Calculated properties

rigid-ion Morse (force field) gives Ca3GeO5 (P-43m) (-1% biaxial strain parallel to (001)) an energy relative to the unstrained cell of 0.549 meV/atom and a mean in-plane stress, positive in tension of -0.597 GPa.
PET-OMAD-S (machine-learned potential) predicts that the Hf-Rh compound HfRh5 (Cmmm) (+1.5% biaxial strain parallel to (100)) has an energy relative to the unstrained cell of 6.880 meV/atom and a mean in-plane stress, positive in tension of 5.043 GPa.
PET-OMat-S (machine-learned potential) predicts that Y2OsPt3Si4 (yttrium osmium platinum silicide) (P-4m2) (-1.2% biaxial strain parallel to (001)) has an energy relative to the unstrained cell of 3.043 meV/atom and a mean in-plane stress, positive in tension of -2.469 GPa.
MACE-MPA-0 (machine-learned potential) predicts that Pt2Mo-type VNi2 (strained +3% in shear between [010] and [100]) has an energy relative to the unstrained cell of 3.961 meV/atom and a shear stress of 3.656 GPa.
MACE-MPA-0 (machine-learned potential) predicts that the Ru-Co compound RuCo6 (C2/m) (+0.5% biaxial strain parallel to (100)) has an energy relative to the unstrained cell of 0.547 meV/atom and a mean in-plane stress, positive in tension of 1.523 GPa.
PET-OMat-S (machine-learned potential) predicts that the Mn-Pd-Ni-Ga compound MnPdNiGa (I-4m2) (+1% biaxial strain parallel to (001)) has an energy relative to the unstrained cell of 0.646 meV/atom and a mean in-plane stress, positive in tension of 0.719 GPa.
MS-B86bl predicts that InAl3Sb3As (P3m1) (+2% biaxial strain parallel to (11-20)) has an energy relative to the unstrained cell of 7.465 meV/atom and a mean in-plane stress, positive in tension of 2.047 GPa.
HISS gives Y3CuSe6 (yttrium copper selenide) (P-1) (uniaxial strain ε = +3% along [001]) an energy relative to the unstrained cell of 4.763 meV/atom and a uniaxial stress, positive in tension of 1.991 GPa.